Computed values

According to rev-vdW-DF2//r2SCAN+rVV10, AlMe2Cl adsorbed on α-cristobalite SiO2(101) with 4.9 Si-H per nm² (coverage 0.61 per nm², intact) (remark: not checked against measurements; counts from the monomer, though the vapour can be largely dimers) has an adsorption energy E_ads (negative = exothermic) of -0.57 eV.